{"compound": "gallium nitride", "system": "fluorine–calcium defect pair (F_N–Ca_Ga), energetically preferred configuration in each charge state", "method": "DFT-HSE06", "remark": "not checked against measurements", "ΔEf (q = +1, EF = E_VBM) at a hydrostatic volume change ΔV/V0 = -1.5% [meV]": 257, "ΔEf (q = +1, EF = E_VBM) at a hydrostatic volume change ΔV/V0 = +1.5% [meV]": -256, "formation enthalpy change of the defect in charge state +1 with -2% equibiaxial strain in the (001) plane, Fermi energy at the valence-band edge [meV]": 644, "formation enthalpy change of the defect in charge state +1 with +2% equibiaxial strain in the (001) plane, Fermi energy at the valence-band edge [meV]": -548, "E_form(ε = -1%) − E_form(ε = 0), uniaxial σ ∥ [100], q = +1, EF = EV, lowest-energy orientation [meV]": 139, "E_form(ε = +1%) − E_form(ε = 0), uniaxial σ ∥ [100], q = +1, EF = EV, lowest-energy orientation [meV]": -84}
{"compound": "monoclinic ZrO2", "space_group": "P21/c", "system": "N on O's site next to Nb on Zr's site, in its lowest form at each charge", "method": "DFT-HSE06", "remark": "not checked against measurements", "formation energy relative to the unstrained crystal at -1.5% hydrostatic volume strain, defect charge 0 [meV]": -52, "formation energy relative to the unstrained crystal at +1.5% hydrostatic volume strain, defect charge 0 [meV]": 55, "change in defect formation energy at -2% biaxial strain in the (001) plane for charge state 0 [meV]": -138, "change in defect formation energy at +2% biaxial strain in the (001) plane for charge state 0 [meV]": 132, "ΔEf (q = 0) at -1% strain under uniaxial stress along [100] [meV]": -18, "ΔEf (q = 0) at +1% strain under uniaxial stress along [100] [meV]": 21}
{"compound": "4H-silicon carbide", "system": "nitrogen–carbon defect pair (N_C–C_Si), energetically preferred configuration in each charge state", "method": "DFT-HSE06", "remark": "not checked against measurements", "ΔEf (q = -1, EF = E_VBM) at a hydrostatic volume change ΔV/V0 = -1.5% [meV]": -160, "ΔEf (q = -1, EF = E_VBM) at a hydrostatic volume change ΔV/V0 = +1.5% [meV]": 150, "formation enthalpy change of the defect in charge state -1 with -2% equibiaxial strain in the (001) plane, Fermi energy at the valence-band edge [meV]": -351, "formation enthalpy change of the defect in charge state -1 with +2% equibiaxial strain in the (001) plane, Fermi energy at the valence-band edge [meV]": 63, "E_form(ε = -1%) − E_form(ε = 0), uniaxial σ ∥ [100], q = -1, EF = EV, lowest-energy orientation [meV]": -241, "E_form(ε = +1%) − E_form(ε = 0), uniaxial σ ∥ [100], q = -1, EF = EV, lowest-energy orientation [meV]": -66}
{"compound": "wurtzite AlN", "space_group": "P63mc", "system": "Ge on Al's site next to Zn on Al's site, in its lowest form at each charge", "method": "DFT-HSE06", "remark": "not checked against measurements", "formation energy relative to the unstrained crystal at -1.5% hydrostatic volume strain, defect charge 0 [meV]": 85, "formation energy relative to the unstrained crystal at +1.5% hydrostatic volume strain, defect charge 0 [meV]": -83, "change in defect formation energy at -2% biaxial strain in the (001) plane for charge state 0 [meV]": 128, "change in defect formation energy at +2% biaxial strain in the (001) plane for charge state 0 [meV]": -134, "strain-induced shift in formation energy for the lowest-energy defect orientation, uniaxial stress along [100], -1% strain, q = 0 [meV]": 20, "strain-induced shift in formation energy for the lowest-energy defect orientation, uniaxial stress along [100], +1% strain, q = 0 [meV]": -28}
{"compound": "cubic boron nitride", "space_group": "F-43m, No. 216", "system": "silicon–magnesium defect pair (Si_B–Mg_B), energetically preferred configuration in each charge state", "method": "DFT-HSE06", "remark": "not checked against measurements", "formation energy relative to the unstrained crystal at -1.5% hydrostatic volume strain, defect charge 0 [meV]": 633, "formation energy relative to the unstrained crystal at +1.5% hydrostatic volume strain, defect charge 0 [meV]": -618, "change in defect formation energy at -2% biaxial strain in the (001) plane, most favorable orientation, charge state 0 [meV]": 1250, "change in defect formation energy at +2% biaxial strain in the (001) plane, most favorable orientation, charge state 0 [meV]": -1322, "strain-induced shift in formation energy for the lowest-energy defect orientation, uniaxial stress along [110], -1% strain, q = 0 [meV]": 300, "strain-induced shift in formation energy for the lowest-energy defect orientation, uniaxial stress along [110], +1% strain, q = 0 [meV]": -355}
{"compound": "bixbyite indium oxide", "space_group": "Ia-3, No. 206", "system": "zinc–germanium defect pair (Zn_In–Ge_In), energetically preferred configuration in each charge state", "method": "DFT-HSE06", "remark": "not checked against measurements", "formation energy relative to the unstrained crystal at -1.5% hydrostatic volume strain, defect charge 0 [meV]": -233, "formation energy relative to the unstrained crystal at +1.5% hydrostatic volume strain, defect charge 0 [meV]": 216, "change in defect formation energy at -2% biaxial strain in the (001) plane, most favorable orientation, charge state 0 [meV]": -337, "change in defect formation energy at +2% biaxial strain in the (001) plane, most favorable orientation, charge state 0 [meV]": 243, "strain-induced shift in formation energy for the lowest-energy defect orientation, uniaxial stress along [110], -1% strain, q = 0 [meV]": -86, "strain-induced shift in formation energy for the lowest-energy defect orientation, uniaxial stress along [110], +1% strain, q = 0 [meV]": 25}
{"compound": "β-gallium oxide", "system": "sulfur–iron defect pair (S_O–Fe_Ga), energetically preferred configuration in each charge state", "method": "DFT-HSE06", "remark": "the supercell may bias an open shell's anisotropy; not checked against measurements", "formation energy relative to the unstrained crystal at -1.5% hydrostatic volume strain, defect charge 0 [meV]": 215, "formation energy relative to the unstrained crystal at +1.5% hydrostatic volume strain, defect charge 0 [meV]": -208, "change in defect formation energy at -2% biaxial strain in the (001) plane for charge state 0 [meV]": 267, "change in defect formation energy at +2% biaxial strain in the (001) plane for charge state 0 [meV]": -255, "ΔEf (q = 0) at -1% strain under uniaxial stress along [100] [meV]": 10, "ΔEf (q = 0) at +1% strain under uniaxial stress along [100] [meV]": -10}
{"compound": "germanium", "system": "nitrogen–carbon defect pair (N_Ge–C_Ge), energetically preferred configuration in each charge state", "method": "DFT-HSE06", "formation energy relative to the unstrained crystal at -1.5% hydrostatic volume strain, defect charge 0 [meV]": -258, "formation energy relative to the unstrained crystal at +1.5% hydrostatic volume strain, defect charge 0 [meV]": 243, "change in defect formation energy at -2% biaxial strain in the (001) plane, most favorable orientation, charge state 0 [meV]": -481, "change in defect formation energy at +2% biaxial strain in the (001) plane, most favorable orientation, charge state 0 [meV]": 394, "strain-induced shift in formation energy for the lowest-energy defect orientation, uniaxial stress along [110], -1% strain, q = 0 [meV]": -197, "strain-induced shift in formation energy for the lowest-energy defect orientation, uniaxial stress along [110], +1% strain, q = 0 [meV]": 14}
{"compound": "α-alumina", "space_group": "R-3c, No. 167", "system": "gallium–carbon defect pair (Ga_Al–C_O), energetically preferred configuration in each charge state", "method": "DFT-HSE06", "remark": "the supercell may bias an open shell's anisotropy; not checked against measurements", "ΔEf (q = -1, EF = E_VBM) at a hydrostatic volume change ΔV/V0 = -1.5% [meV]": 236, "ΔEf (q = -1, EF = E_VBM) at a hydrostatic volume change ΔV/V0 = +1.5% [meV]": -232, "formation enthalpy change of the defect in charge state -1 with -2% equibiaxial strain in the (001) plane, Fermi energy at the valence-band edge [meV]": 466, "formation enthalpy change of the defect in charge state -1 with +2% equibiaxial strain in the (001) plane, Fermi energy at the valence-band edge [meV]": -683, "E_form(ε = -1%) − E_form(ε = 0), uniaxial σ ∥ [100], q = -1, EF = EV, lowest-energy orientation [meV]": 60, "E_form(ε = +1%) − E_form(ε = 0), uniaxial σ ∥ [100], q = -1, EF = EV, lowest-energy orientation [meV]": -142}
{"compound": "HfZrO4", "space_group": "Pc", "system": "Ga on Hf's site next to interstitial H, an ordered alloy, in its lowest form at each charge", "method": "DFT-HSE06", "remark": "not checked against measurements", "formation energy relative to the unstrained crystal at -1.5% hydrostatic volume strain, defect charge 0 [meV]": 18, "formation energy relative to the unstrained crystal at +1.5% hydrostatic volume strain, defect charge 0 [meV]": -29, "change in defect formation energy at -2% biaxial strain in the (001) plane for charge state 0 [meV]": -56, "change in defect formation energy at +2% biaxial strain in the (001) plane for charge state 0 [meV]": -47, "ΔEf (q = 0) at -1% strain under uniaxial stress along [100] [meV]": 53, "ΔEf (q = 0) at +1% strain under uniaxial stress along [100] [meV]": -65}
{"compound": "C", "space_group": "Fd-3m", "system": "Be on C's site next to O on C's site, in its lowest form at each charge", "method": "DFT-HSE06", "ΔEf (q = -2, EF = E_VBM) at a hydrostatic volume change ΔV/V0 = -1.5% [meV]": 271, "ΔEf (q = -2, EF = E_VBM) at a hydrostatic volume change ΔV/V0 = +1.5% [meV]": -271, "E_f(ε) − E_f(0) for charge state q = -2 with EF at the VBM, biaxial strain ε = -2% in the (001) plane, most favorable orientation [meV]": 128, "E_f(ε) − E_f(0) for charge state q = -2 with EF at the VBM, biaxial strain ε = +2% in the (001) plane, most favorable orientation [meV]": -1265, "E_form(ε = -1%) − E_form(ε = 0), uniaxial σ ∥ [110], q = -2, EF = EV, lowest-energy orientation [meV]": -58, "E_form(ε = +1%) − E_form(ε = 0), uniaxial σ ∥ [110], q = -2, EF = EV, lowest-energy orientation [meV]": -430}
{"compound": "cuprite (cuprous oxide)", "system": "vacancy–zinc defect pair (V_Cu–Zn_Cu), energetically preferred configuration in each charge state", "method": "DFT-HSE06", "remark": "not checked against measurements", "formation energy relative to the unstrained crystal at -1.5% hydrostatic volume strain, defect charge 0 [meV]": -202, "formation energy relative to the unstrained crystal at +1.5% hydrostatic volume strain, defect charge 0 [meV]": 180, "change in defect formation energy at -2% biaxial strain in the (001) plane, most favorable orientation, charge state 0 [meV]": -187, "change in defect formation energy at +2% biaxial strain in the (001) plane, most favorable orientation, charge state 0 [meV]": 26, "strain-induced shift in formation energy for the lowest-energy defect orientation, uniaxial stress along [110], -1% strain, q = 0 [meV]": -61, "strain-induced shift in formation energy for the lowest-energy defect orientation, uniaxial stress along [110], +1% strain, q = 0 [meV]": 3}
{"compound": "monoclinic hafnium oxide", "space_group": "P21/c, No. 14", "system": "titanium–lutetium defect pair (Ti_Hf–Lu_Hf), energetically preferred configuration in each charge state", "method": "DFT-HSE06", "remark": "not checked against measurements", "ΔEf (q = -1, EF = E_VBM) at a hydrostatic volume change ΔV/V0 = -1.5% [meV]": 24, "ΔEf (q = -1, EF = E_VBM) at a hydrostatic volume change ΔV/V0 = +1.5% [meV]": -17, "formation enthalpy change of the defect in charge state -1 with -2% equibiaxial strain in the (001) plane, Fermi energy at the valence-band edge [meV]": 15, "formation enthalpy change of the defect in charge state -1 with +2% equibiaxial strain in the (001) plane, Fermi energy at the valence-band edge [meV]": -25, "formation energy relative to the unstrained crystal at -1% strain under [100] uniaxial stress, charge -1, Fermi energy at the valence band edge [meV]": 39, "formation energy relative to the unstrained crystal at +1% strain under [100] uniaxial stress, charge -1, Fermi energy at the valence band edge [meV]": -38}
{"compound": "hexagonal La2O3", "space_group": "P-3m1", "system": "Zr on La's site next to a vacancy of O, in its lowest form at each charge", "method": "DFT-HSE06", "remark": "not checked against measurements", "ΔEf (q = +3, EF = E_VBM) at a hydrostatic volume change ΔV/V0 = -1.5% [meV]": -28, "ΔEf (q = +3, EF = E_VBM) at a hydrostatic volume change ΔV/V0 = +1.5% [meV]": 6, "formation enthalpy change of the defect in charge state +3 with -2% equibiaxial strain in the (001) plane, Fermi energy at the valence-band edge [meV]": -198, "formation enthalpy change of the defect in charge state +3 with +2% equibiaxial strain in the (001) plane, Fermi energy at the valence-band edge [meV]": 367, "E_form(ε = -1%) − E_form(ε = 0), uniaxial σ ∥ [100], q = +3, EF = EV, lowest-energy orientation [meV]": 64, "E_form(ε = +1%) − E_form(ε = 0), uniaxial σ ∥ [100], q = +3, EF = EV, lowest-energy orientation [meV]": 53}
{"compound": "alpha-quartz silica", "space_group": "P3221, No. 154", "system": "fluorine–aluminum defect pair (F_i–Al_Si), energetically preferred configuration in each charge state", "method": "DFT-HSE06", "remark": "the pair may not be bound; not checked against measurements", "ΔEf (q = -2, EF = E_VBM) at a hydrostatic volume change ΔV/V0 = -1.5% [meV]": 121, "ΔEf (q = -2, EF = E_VBM) at a hydrostatic volume change ΔV/V0 = +1.5% [meV]": -124, "formation enthalpy change of the defect in charge state -2 with -2% equibiaxial strain in the (001) plane, Fermi energy at the valence-band edge [meV]": 296, "formation enthalpy change of the defect in charge state -2 with +2% equibiaxial strain in the (001) plane, Fermi energy at the valence-band edge [meV]": -329, "E_form(ε = -1%) − E_form(ε = 0), uniaxial σ ∥ [100], q = -2, EF = EV, lowest-energy orientation [meV]": 53, "E_form(ε = +1%) − E_form(ε = 0), uniaxial σ ∥ [100], q = -2, EF = EV, lowest-energy orientation [meV]": -120}
{"compound": "diamond cubic Si", "space_group": "Fd-3m", "system": "Al on Si's site next to Pt on Si's site, in its lowest form at each charge", "method": "DFT-HSE06", "formation energy relative to the unstrained crystal at -1.5% hydrostatic volume strain, defect charge 0 [meV]": 30, "formation energy relative to the unstrained crystal at +1.5% hydrostatic volume strain, defect charge 0 [meV]": -30, "change in defect formation energy at -2% biaxial strain in the (001) plane, most favorable orientation, charge state 0 [meV]": -63, "change in defect formation energy at +2% biaxial strain in the (001) plane, most favorable orientation, charge state 0 [meV]": -146, "strain-induced shift in formation energy for the lowest-energy defect orientation, uniaxial stress along [110], -1% strain, q = 0 [meV]": -27, "strain-induced shift in formation energy for the lowest-energy defect orientation, uniaxial stress along [110], +1% strain, q = 0 [meV]": -85}